[r2SCAN+rVV10] MgZnCd2O4 (space group Cmc21) (remark: doubtful: it includes the strain energy of another functional's geometry): energy of mixing from MgZn3O4 and MgCd3O4 in the Cmc21 structure = 5.619 meV/atom